{"compound": "Fe₂₆Pt₃", "space_group": "No. 166", "method": "r2SCAN", "mass per unit volume [g/cm^3]": 9.53, "energy relative to competing phases [meV per atom]": 9, "E_coh [eV per atom]": 4.87, "electronic density of states at the Fermi level N(EF) [per eV per atom]": 0.50}